{"compound": "interstitial O near the interfaces of SiO2 on 4H-SiC(0001) and (000-1)", "system": "0.6 Å into the amorphous SiO2 from interface 2, the C face, (000-1), of 4H-SiC against SiO2, bonded to 1 C + 2 Si at charge +2, bonded to 2 Si at charge -2", "method": "HSE", "remark": "one site in one model; a metastable level; its depth differs with its charge; this method missed its lab check; includes rebonding", "vertical level above valence band of 4H-SiC (charge +2 to +1) [eV]": 1.42, "relaxation energy after the vertical transition (charge +2 to +1) [eV]": 0.85, "mass-weighted displacement ΔQ between the charge states (+2/+1) [amu^½ Å]": 4.8}